Within PBEsol, neutral V_Pt in orthorhombic Fe₃PtPd₂ intermetallic (space group Cmmm) (36 atoms per supercell) is found to have a mean outward shift of the defect site's first shell of neighbours of -0.028 Å and a largest shift of a host atom of 0.072 Å.

Within vdW-DF-cx, Bi_Sn in monoclinic TiSnNbS₆ (titanium tin niobium sulfide) (space group Cm) (16.7% Bi doping) is found to have a density of states within about 0.4 eV of the Fermi level of 0.326 states/eV per atom.

tetragonal CaPb₄TeSe₄ (space group I4/m) was studied in r2SCAN, where its volume equals 30.1 Å³ per atom.

Within r2SCAN, the (010) facet of orthorhombic La₅FeAg₂ intermetallic (space group Pbam) (18.3 Å thin film) is found to have a work function of 3.02 eV.

Within r2SCAN+SOC, Pd_Cu in orthorhombic SrCuO₂ (1 out of 8) (remark: doubtful: it includes the strain energy of another functional's geometry) is found to have a substitution energy of 0.50 eV.

Zn_Pt in tetragonal PtPd₂Ni₉ intermetallic (space group P4/mmm) (1 out of 4) was studied in PBEsol, where its substitution energy equals -0.26 eV.

The (110) facet of tetragonal Ti₃Ru₂Pt intermetallic (space group P4/mmm) (4.4 Å thin film) was studied in HSE06 (remark: doubtful: it includes the strain energy of another functional's geometry), where its surface energy equals 2.07 J/m².

the rhombohedral HgZn₃S₃Se (112̄0) surface (space group R3m) (9.8 Å thin film) was studied in HISS, where its calculated band gap equals 2.89 eV.

A 2D form of monoclinic W₂Mo₃S₆Se₄ (space group Cm) (thickness 1 layer) was studied in r2SCAN+D3(BJ), where its electron affinity equals 4.08 eV.

Within GAM, trigonal Hf₃TiBi₂P₂ (hafnium titanium bismuth phosphide) (space group P3m1) is found to have a density of states within about 0.2 eV of the Fermi level of 0.305 states/eV per atom.

Within r2SCAN+SOC, the (110) facet of tetragonal Rh₂AgSi (rhodium silver silicide) (space group P4/mmm) (6.1 Å thin film) is found to have a density of states within about 0.2 eV of the Fermi level of 0.691 states/eV per atom.

Within r2SCAN+D3(BJ)-ATM, triclinic Zr₈ZnCd₃O₂ (zirconium zinc cadmium oxide) (space group P1) (remark: doubtful: it includes the strain energy of another functional's geometry) is found to have an energy of mixing from Zr4Zn2O and Zr4Cd2O in the C2/m structure of 15.12 meV/atom.

Within HSE06, the (010) surface of BeCdHgTe3 (space group Cm) (4.3 Å film) is found to have a surface energy of 0.15 J/m².

trigonal Sr₂Zn₆Sn₃ intermetallic (space group P31m) was studied in PBEsol, where its lattice constant a equals 7.995 Å and its lattice constant c equals 4.423 Å.

tetragonal Y₂ScZn intermetallic (space group P4mm) was studied in PET-OMAD-S (machine-learned potential), where its energy of formation equals -0.15 eV per atom.

Within PBEsol, C substituting for N (site 1 of 3) in Y2Sc3InN6 (space group C2) (1 in 18) is found to have a substitution energy of 3.85 eV.

Within PBEsol, the (100) surface of KFeAs (space group P4/nmm) (7.7 Å film) is found to have a work function of 2.60 eV.

Within HSE06, the (101) facet of tetragonal Cr₄Ga intermetallic (space group I4/m) (7.9 Å thin film) is found to have a calculated band gap of 0.00 eV.

The (010) facet of monoclinic KRuPb₂O₆ (potassium ruthenium lead oxide) (space group P2₁/c) (6.3 Å thin film) was studied in HSE06 (remark: doubtful: it includes the strain energy of another functional's geometry), where its surface energy equals 0.29 J/m².

tetragonal NaAg₂AsO₄ (space group I4̄2m) was studied in PBEsol, where its mean electron mass equals 0.24 electron masses.

Within r2SCAN+SOC, Mo substituting for Bi in La4GeBiTe2 (space group P2/m) (1 in 4) is found to have a density of states within about 0.4 eV of the Fermi level of 0.213 states/eV per atom.

Within optPBE-vdW, neutral V_Zn (site 2 of 3) in orthorhombic BaPtZn₄ intermetallic (space group Pmma) (24 atoms per supercell) is found to have a density of states within about 0.4 eV of the Fermi level of 0.472 states/eV per atom.

Nb_Hf in rhombohedral MgSc₂HfO₆ (magnesium scandium hafnium oxide) (space group R3) (1 out of 4) was studied in HSE06, where its calculated widest gap near the Fermi level equals 3.725 eV, its calculated gap between filled and empty levels equals 1.819 eV, its net spin moment of the cell equals 1 μB and its largest spin moment on one atom equals 0.673 μB.

The (110) facet of orthorhombic CsAlSe₂ (cesium aluminum selenide) (space group Ama2) (11.0 Å thin film) was studied in r2SCAN+D4 (remark: doubtful: it includes the strain energy of another functional's geometry), where its surface energy equals 0.47 J/m².

Within PBEsol, Pt substituting for Na in NaAg2BiBr6 (space group R3) (1 in 4) (remark: doubtful) is found to have a net spin moment of the cell of 0.250 μB and a largest spin moment on one atom of 0.149 μB.

Within r2SCAN, Hg_In in trigonal HfPdIn intermetallic (space group P31m) (1 out of 9) is found to have a substitution energy of 0.42 eV.

Within r2SCAN, neutral V_Hg (next to 2 S and 2 Te) in triclinic Cd₂Hg₂STe₃ (space group P1) (32 atoms per supercell) is found to have a calculated widest gap near the Fermi level of 0.437 eV and a calculated gap between filled and empty levels of 0.000 eV.

Within SG4, the (001) facet of monoclinic Nb₁₀Mo intermetallic (space group C2/m) (18.5 Å thin film) is found to have a density of states within about 0.2 eV of the Fermi level of 1.308 states/eV per atom.

monoclinic YAgS₂ (yttrium silver sulfide) (space group C2/m) was studied in PBEsol, where its energy of formation equals -1.38 eV per atom.

Within HSE06, neutral In_Al in tetragonal Li₂InAlSe₄ (lithium indium aluminum selenide) (space group I4̄2m) (vs. pure elements, 40 atoms/cell) (remark: doubtful: it includes the strain energy of another functional's geometry) is found to have a defect formation energy of 0.93 eV.

Within OFR2, trigonal HfTaN₂ (hafnium tantalum nitride) (space group P3̄m1) (remark: doubtful: it includes the strain energy of another functional's geometry) is found to have an energy of formation of -1.33 eV per atom.

Within HSE06, the (010) facet of orthorhombic La₃ScO₆ (lanthanum scandium oxide) (space group Amm2) (4.7 Å thin film) (remark: doubtful: the cell's symmetry or starting geometry may have kept it from a lower structure) is found to have an ionization potential of 4.56 eV.